Pt2CuLi in Fm-3m was studied in LDA (VWN), where its density of states within about 0.2 eV of the Fermi level equals 0.754 states/eV per atom and its mean Fermi velocity equals 3.716 10⁵ m/s.
GdNi2 in Fd-3m was studied in PBEsol+U, where its density of states within about 0.2 eV of the Fermi level equals 0.470 states/eV per atom and its largest spin moment on one atom equals 6.918 μB.
Al2GaB6 in R-3m was studied in r2SCAN+rVV10, where its density of states within about 0.2 eV of the Fermi level equals 0.118 states/eV per atom.
Y2ScInO in P4/mmm was studied in r2SCAN+rVV10, where its density of states within about 0.2 eV of the Fermi level equals 0.680 states/eV per atom.
GeSi7C2 in R3m (-3% biaxial strain in the (0001) plane) was studied in optB88-vdW, where its density of states within about 0.2 eV of the Fermi level equals 0.170 states/eV per atom.
Within r²SCAN, La2CdCuSi2 in P-6m2 is found to have a density of states within about 0.2 eV of the Fermi level of 0.731 states/eV per atom, a Drude plasma energy (mean over directions) of 2.481 eV, a Drude plasma energy (in the basal plane) of 2.834 eV, a resistivity times mean free path, ρλ (mean over directions) of 22.79 10⁻¹⁶ Ω m², a resistivity times mean free path, ρλ (in the basal plane) of 18.60 10⁻¹⁶ Ω m² and a resistivity times mean free path, ρλ (along c) of 41.54 10⁻¹⁶ Ω m².
hexagonal trinickel nitride was studied in v2-sregTM, where its density of states within about 0.2 eV of the Fermi level equals 0.598 states/eV per atom.
Within r²SCAN, MgCuZn3O5 in Imm2 is found to have a density of states within about 0.2 eV of the Fermi level of 0.216 states/eV per atom, a spin polarisation near the Fermi level of -99.55 % and a largest spin moment on one atom of 0.635 μB.
La2Rh2Sb in Immm was studied in r²SCAN, where its density of states within about 0.2 eV of the Fermi level equals 0.471 states/eV per atom, its Drude plasma energy (mean over directions) equals 3.222 eV and its resistivity times mean free path, ρλ (mean over directions) equals 22.70 10⁻¹⁶ Ω m².
PdCu2 in Fd-3m was studied in HSE12s, where its density of states within about 0.2 eV of the Fermi level equals 0.229 states/eV per atom.
TiRh2Al3 in P4/mmm ((001) biaxial strain, ε = -0.75%) was studied in MS-PBEl, where its density of states within about 0.2 eV of the Fermi level equals 0.404 states/eV per atom, its energy relative to the unstrained cell equals 1.024 meV/atom and its mean in-plane stress, positive in tension equals -1.520 GPa.
Hf3TiC4 in P4/mmm was studied in SCAN, where its density of states within about 0.2 eV of the Fermi level equals 0.129 states/eV per atom.
NbMo2 in Cmcm was studied in HISS, where its density of states within about 0.2 eV of the Fermi level equals 0.359 states/eV per atom.
1T-vanadium(IV) selenide (+1.6% (0001) biaxial strain, out-of-plane dimension fixed) was studied in r2SCAN+D3(BJ), where its density of states within about 0.2 eV of the Fermi level equals 0.548 states/eV per atom, its mean Fermi velocity equals 1.769 10⁵ m/s, its spin polarisation near the Fermi level equals 83.67 %, its largest spin moment on one atom equals 1.335 μB, its energy relative to the unstrained cell equals 4.985 meV/atom and its mean in-plane stress, positive in tension equals 2.327 GPa.
Ta2W3CN4 in P-6m2 (keeping the Ta2Nb3CN4 lattice) was studied in PBEsol, where its density of states within about 0.2 eV of the Fermi level equals 0.419 states/eV per atom.
Within SOGGA, Au2MgZn in P4/mmm (keeping the Au2AgZn lattice) is found to have a density of states within about 0.2 eV of the Fermi level of 0.246 states/eV per atom.